DFT results

Crystal, Symmetry, Case, Theory, Shear modulus G [GPa], Young's modulus of elasticity [GPa]
tetragonal CaAu₂Ga₂, "I4/mmm, no. 139", -, r²SCAN, 16, 46
trigonal CsHg₂TlAs₂, "P3̄m1, no. 164", -, r²SCAN+rVV10, 18, 45
ferruccite (NaBF4), Cmcm, -, r²SCAN, 13, 32
andreyivanovite (CrFeP), -, non-spin-polarized, r²SCAN, 136, 351
orthorhombic KTiVO₅, "Pmn2₁, no. 31", -, r²SCAN+rVV10, 29.3, 71
cubic ScTa₃C₄, "Pm3̄m, no. 221", -, r²SCAN, 225, 541
trigonal Bi₂Ge₂Te₅, -, -, r²SCAN+rVV10, 24, 58
monoclinic Al(HF₂)F₂, "C2/m, no. 12", -, r²SCAN, 41, 98
cubic CsSrCl₃ (cesium strontium chloride), "P2₁3, no. 198", -, r²SCAN, 10, 25
hexagonal LuNi₂Si, "P6₃/mmc, no. 194", -, r²SCAN, 68, 173
ScPt4AuGe, P4/mmm, no spin, r²SCAN, 64, 174
cubic Tl₂PaUO₆, "Fm3̄m, no. 225", -, r²SCAN+U, 63, 165